First-principles data

1. TaTi3C4 in Pm-3m, cubic, neutral missing carbon atom (next to 6 Ti), 32 atoms/cell: rMS-RPBEl density of states N(E) averaged over approximately EF ± 0.4 eV 0.266 states/eV per atom
2. Mn2FePdCo2 in P4mm: r2SCAN+rVV10 density of states N(E) averaged over approximately EF ± 0.4 eV 0.417 states/eV per atom, spin polarization near the Fermi level 5.83 %, maximum atom-resolved spin moment 3.754 μ_B
3. MoPt2-type WPt2, indium dopant on a tungsten site, site fraction 1/9: r2SCAN meta-GGA density of states N(E) averaged over approximately EF ± 0.4 eV 0.494 states/eV per atom
4. CaPd2Ga3 in P6/mmm, Ta substituting for Ca, 1 in 6: GGA-PBEsol density of states N(E) averaged over approximately EF ± 0.4 eV 0.375 states/eV per atom
5. CaLaNi4In2 in Pmm2, orthorhombic: HSE06 hybrid DFT density of states N(E) averaged over approximately EF ± 0.4 eV 0.494 states/eV per atom
6. Y2CuGeBi in P63/mmc: HSE06 hybrid DFT density of states N(E) averaged over approximately EF ± 0.4 eV 0.185 states/eV per atom
7. Fe12B5Si in Immm, orthorhombic, neutral boron on the iron site (3-fold site), 36 atoms/cell: GGA-PBEsol (remark: doubtful: the run may have ended in a false, metastable or unconverged electronic or spin state) density of states N(E) averaged over approximately EF ± 0.4 eV 1.027 states/eV per atom, spin polarization near the Fermi level -3.55 %, net spin magnetization integrated over the cell 8.379 μ_B, maximum atom-resolved spin moment 1.258 μ_B
8. Ti2Ru3Ir3Al4 in Imm2, orthorhombic, neutral aluminum on the ruthenium site (site 2 of 3), 24 atoms/cell: HSEsol density of states N(E) averaged over approximately EF ± 0.4 eV 0.150 states/eV per atom
9. Sc3ZrSb2 in P-4m2, tetragonal, neutral zirconium on the antimony site, 24 atoms/cell: r2SCAN meta-GGA density of states N(E) averaged over approximately EF ± 0.4 eV 0.835 states/eV per atom
10. Hf4ZrSe5Te5 in P3m1, trigonal, neutral missing selenium atom (site 3 of 5), 45 atoms/cell: rev-vdW-DF2 density of states N(E) averaged over approximately EF ± 0.4 eV 0.346 states/eV per atom
11. TiTaIr2Co4 in Pmm2, orthorhombic: rev-vdW-DF2 density of states N(E) averaged over approximately EF ± 0.4 eV 1.042 states/eV per atom
12. Pd12AuSn3 in P4/mmm, neutral Pd vacancy (site 3 of 5), 32-atom cell: GGA-PBEsol density of states N(E) averaged over approximately EF ± 0.4 eV 0.702 states/eV per atom
13. La2NiIn10 in I4/mmm, tetragonal, neutral indium on the lanthanum site, 26 atoms/cell: r2SCAN+SOC (remark: doubtful) density of states N(E) averaged over approximately EF ± 0.4 eV 0.321 states/eV per atom
14. NbPdCu4 in F-43m, cubic, neutral missing copper atom, 24 atoms/cell: GGA-PBEsol density of states N(E) averaged over approximately EF ± 0.4 eV 0.514 states/eV per atom
15. Hf5Ga2Sb in Fmmm, orthorhombic, arsenic dopant on an antimony site, site fraction 1/4: r2SCAN meta-GGA density of states N(E) averaged over approximately EF ± 0.4 eV 0.914 states/eV per atom
16. Pt5NiCu6 in Immm, orthorhombic, neutral missing platinum atom (site 3 of 3), 36 atoms/cell: r2SCAN meta-GGA density of states N(E) averaged over approximately EF ± 0.4 eV 1.080 states/eV per atom
17. 4H(b)-TaSe2, iron dopant on a tantalum site (site 2 of 2), site fraction 1/12: rVV10 density of states N(E) averaged over approximately EF ± 0.4 eV 0.458 states/eV per atom
18. Y3AlN in Pm-3m, cubic, indium dopant on an aluminum site, site fraction 1/8: HSE06 hybrid DFT density of states N(E) averaged over approximately EF ± 0.4 eV 0.338 states/eV per atom
19. Ta2MoSi2C5 in P3m1: optB88-vdW density of states N(E) averaged over approximately EF ± 0.4 eV 0.437 states/eV per atom
20. Mn3TeO8 in P2, monoclinic, neutral interstitial lithium, 24 atoms/cell: r2SCAN+rVV10 density of states N(E) averaged over approximately EF ± 0.4 eV 0.180 states/eV per atom, spin polarization near the Fermi level 98.35 %, net spin magnetization integrated over the cell 23 μ_B, maximum atom-resolved spin moment 3.472 μ_B
21. AgAl5 in P4/mmm, tetragonal, gallium dopant on an aluminum site (site 1 of 3), site fraction 1/20: GGA-PBEsol density of states N(E) averaged over approximately EF ± 0.4 eV 0.370 states/eV per atom
22. Zr2GaSe3S in C2/m, monoclinic: GGA-PBEsol density of states N(E) averaged over approximately EF ± 0.4 eV 0.340 states/eV per atom, ΔE_mix vs. P2/m Zr2GaSe4 and P2/m Zr2GaS4 4.477 meV/atom
23. Ta2W4Mo in Cm, monoclinic, neutral tantalum on the tungsten site (site 1 of 4), 28 atoms/cell: r2SCAN meta-GGA density of states N(E) averaged over approximately EF ± 0.4 eV 0.453 states/eV per atom
24. ThOsSi3 in I4mm, tetragonal, neutral thorium on the osmium site, 25 atoms/cell: r2SCAN meta-GGA density of states N(E) averaged over approximately EF ± 0.4 eV 0.473 states/eV per atom